Computed values

Formula  Symmetry  Case  Theory  Remark  Result
fluorine loss from adsorbed SiH3F (SiH3F* → SiH3* + F*) on the Mo/Si-terminated (110) slab of tetragonal MoSi2  -  -  optB88-vdW//rev-vdW-DF2  the same calculation in rev-vdW-DF2 missed its lab check; it probably has a faster way to split  barrier height from the adsorbed reactant to the transition state 0.59 eV; apparent activation energy relative to the gas-phase reactant -0.62 eV
wurtzite GaN  P63mc  B on Ga's site next to Zn on Ga's site, charge -1, C1 symmetry, local vibrational mode: the 2nd highest of 8  r2SCAN  may lie within the host's longitudinal optical band  harmonic frequency ω 763 cm-1; harmonic vibrational frequency with the defect's ¹¹B replaced by ¹⁰B 774 cm-1
gas-phase dipolar dissociation e⁻ + FeF(CO) → FeF⁻ + CO⁺ + e⁻  -  -  r2SCAN-D4//ωB97X-D3(BJ)  not checked against measurements  0 K thermochemical threshold energy 14.30 eV
cubic BAs  -  Cl atom occupying an As lattice site, defect conc. 1E20/cm³, zero charge, 2 unpaired e⁻  r2SCAN + T-matrix and Boltzmann transport  this method missed its lab check; leaves out scattering by the defect's spin or reorientation  mean phonon-defect scattering rate τ⁻¹ at a frequency of 1.5 THz 0.70 ns⁻¹; mean phonon-defect scattering rate τ⁻¹ at a frequency of 2 THz 2.4 ns⁻¹; mean phonon-defect scattering rate τ⁻¹ at a frequency of 3 THz 19 ns⁻¹; mean phonon-defect scattering rate τ⁻¹ at a frequency of 4 THz 86 ns⁻¹; mean phonon-defect scattering rate τ⁻¹ at a frequency of 6 THz 59 ns⁻¹; mean phonon-defect scattering rate τ⁻¹ at a frequency of 8 THz 52 ns⁻¹